## Ti3Pt4Si4 [C2/m, no. 12], Sn-on-Si substitution (next to 6 Pt and 3 Ti), 1-in-12 replacement
r²SCAN results
energy of substitution: 1.74 eV

## BaScP2O8 [P-3m1], Sb substituting for P, 1 in 6
PET-OMat-S (machine-learned potential) results
energy of substitution: 5.37 eV

## La4Au3Ag [Pm, no. 6], Hf-on-La substitution (site 4 of 4), 1-in-16 replacement
PBEsol results
energy of substitution: 1.16 eV

## 2H-tantalum disulphide, Te-on-S substitution, 1-in-16 replacement
HSE06+D3(BJ) results
remark: doubtful: the cells may differ in a second way, such as a distortion that only some of them made, so their differences needn't come from the stated change
energy of substitution: 1.16 eV

## CaMgAgGa [F-43m], Au substituting for Ag, 1 in 8
r²SCAN results
energy of substitution: -0.86 eV

## iron trigallide (FeGa3) [P42/mnm, no. 136], Bi-on-Fe substitution, 1-in-8 replacement
SevenNet-l3i5 (machine-learned potential) results
energy of substitution: 3.05 eV

## TaNbCo3Cu [Amm2, no. 38], Mo-on-Ta substitution, 1-in-6 replacement
rev-vdW-DF2 results
remark: doubtful: it includes the strain energy of another functional's geometry
energy of substitution: 0.53 eV

## Au12Ge [Im-3], Pd substituting for Au, 1 in 24
MS-B86bl results
remark: doubtful: it includes the strain energy of another functional's geometry
energy of substitution: -0.45 eV

## BaPdCu5P2 [P4/mmm], Se substituting for P, 1 in 8
HSE06 results
energy of substitution: -0.38 eV

## Hf2CrB6 [P-31m, no. 162], Zr-on-Hf substitution, 1-in-6 replacement
HSE06 results
energy of substitution: -0.03 eV

## Sr3V2O8 [R-3m], Rh substituting for Sr (10-fold site), 1 in 6
PBEsol results
energy of substitution: 9.18 eV

## Be2Zn4SeTe5 [Cm], Li substituting for Zn (site 4 of 4), 1 in 12
HSE06 results
energy of substitution: 0.31 eV

## ordered Ge0.5Si0.5O2 [Cmmm, no. 65], As-on-O substitution (next to 2 Ge and 1 Si), 1-in-32 replacement
PBEsol results
energy of substitution: 9.45 eV

## CuAl3 [I4/mmm, no. 139], Hg-on-Al substitution (site 1 of 2), 1-in-24 replacement
r²SCAN+SOC results
energy of substitution: 0.45 eV

## ordered Cd0.5Zn0.5Se0.75Te0.25 [Cm, no. 8], Br-on-Se substitution (site 1 of 6), 1-in-12 replacement
HSE06 results
remark: doubtful: it includes the strain energy of another functional's geometry
energy of substitution: 1.28 eV

## zinc orthosilicate-V, Au-on-Si substitution, 1-in-4 replacement
WC results
remark: doubtful: it includes the strain energy of another functional's geometry
energy of substitution: 10.76 eV

## IrCoGa2 [P4/mmm], Cu substituting for Co, 1 in 8
r²SCAN results
remark: doubtful
energy of substitution: 0.54 eV

## In2Al4As3Sb3 [P3m1, no. 156], Te-on-Sb substitution (site 3 of 3), 1-in-12 replacement
r²SCAN results
remark: doubtful
energy of substitution: 0.11 eV

## cubic perovskite strontium ferrate(IV), Ba-on-Sr substitution, 1-in-7 replacement
PBEsol results
energy of substitution: 0.46 eV

## Sc4NS [C2/m, no. 12], B-on-N substitution, 1-in-6 replacement
PBEsol results
energy of substitution: 3.29 eV

## Sn5Ge5Si2 [P3m1, no. 156], Sb-on-Ge substitution (site 1 of 5), 1-in-15 replacement
MACE-MPA-0 (machine-learned potential) results
energy of substitution: 0.26 eV

## Co6Hf2ZrSi6 [Fmmm, no. 69], Ga-on-Si substitution (site 2 of 2), 1-in-18 replacement
PBEsol results
energy of substitution: 1.27 eV

## Ru2Al3 [I4/mmm, no. 139], Pb-on-Ru substitution, 1-in-18 replacement
PBEsol results
energy of substitution: 3.31 eV

## ordered In0.75Al0.25P0.5Sb0.5 [Cmm2, no. 35], Sn-on-Sb substitution, 1-in-8 replacement
r²SCAN+SOC results
remark: doubtful: it includes the strain energy of another functional's geometry
energy of substitution: 1.11 eV